DFT results

| formula | symmetry | system | method | remark | electron effective mass [m₀] | lab value |
|---|---|---|---|---|---|---|
| CsMg2Cd2As3 | P4mm | - | rSCAN | - | 0.28 | - |
| Ta2MoO8 (tantalum molybdenum oxide) | Cmm2 | - | optB88-vdW | - | 0.63 | - |
| BaSrLaTaO6 | Cm | +3% uniaxial strain along [001] | PBEsol | - | 0.85 | - |
| Al6As5Sb | P3m1 | - | LDA | - | 0.36 | - |
| TePCl | P3m1 | - | PBEsol+D3 | - | 0.18 | - |
| wurtzite CdTe | P63mc | +1.6% biaxial strain in the (10-10) plane, other dimensions held | GLLB-SC | - | 0.08 | unstrained CdTe (phase not stated): electron mass 0.096 m_e (conduction band minimum at k=0) |
| BaSiP2O8 | C2/m | -2.4% biaxial strain in the (001) plane | r2SCAN | - | 0.56 | - |
| CaSrP4O8 | Cm | - | LDA | - | 0.91 | - |
| LiNb13O33 (lithium niobium oxide) | C2/m | +0.75% shear strain between [100] and [010] | HSE06 | doubtful: the cells may differ in a second way, such as a distortion that only some of them made, so their differences needn't come from the stated change | 0.84 | - |
| zinc-blende CdS | - | +1.5% shear strain between [110] and [001] | LDA (VWN) | - | 0.09 | unstrained CdS (wurtzite, P63mc): electron mass 0.205 m_e (single crystal, exciton magneto-absorption) |
| Hg3MgSe2Te2 | Cmm2 | - | r2SCAN | doubtful: the gap is so narrow that the bands may be inverted | 0.03 | - |
| ilmenite-type ZnGeO3 | - | - | GLLB-SC | - | 0.28 | - |
| RbCl2 | I4/mmm | +3% biaxial strain in the (110) plane | BEEF-vdW | - | 1.72 | - |
| Cu4SiGeS6 | P1 | - | AM05 | - | 0.18 | - |
| Mg2Cd2S3Se | R3m | - | HSE06 | - | 0.21 | - |
| SiCl4 | I-43m | at 0.5 GPa | LDA | - | 0.67 | - |
| Cd3ZnTe4 (cadmium zinc telluride) | P-43m | - | SCAN | - | 0.08 | - |
| Mg8SeTe7 | Fmm2 | +0.75% biaxial strain in the (100) plane | PBEsol | - | 0.17 | - |
| RbInP (rubidium indium phosphide) | C2/m | - | LDA | doubtful | 0.20 | - |
| Ba2MnP2O8 | C2/m | +0.8% biaxial strain in the (001) plane | HSE06 | - | 0.87 | - |
| icosahedral boron arsenide (B6As) | - | +1.5% shear strain between [0001] and [11-20] | MS2 | - | 0.33 | - |
| C18H10Cl2 | P-1 | at 6 GPa | rVV10 | doubtful: the cell isn't fully relaxed | 3.93 | - |
| SnLi8GeO8 | Amm2 | - | rMGGAC | - | 0.65 | - |
| Ga2Li2S3Te | C2 | - | PBEsol | - | 0.32 | - |